Simulation summary

Pb2Th2IBr11 [P1] by r2SCAN => volume per atom 38.3 Å³/atom
InSbSe2(10-10) surface [R-3m], slab thickness = 7.2 Å by TASK => computed direct band gap 0.966 eV
GaInAs2 [R3], neutral V_{As} center (site 1 of 4), supercell of 32 atoms by LDA (remark: doubtful) => total magnetic moment per cell 0.001 μB, highest spin magnetic moment among all atomic sites 0.000 μB
Al2MoTi3(11-20) surface [P-3m1], slab thickness = 8.9 Å by HSE06 => mean density of states in a window of roughly ±0.2 eV centred on E_F 0.477 states/eV per atom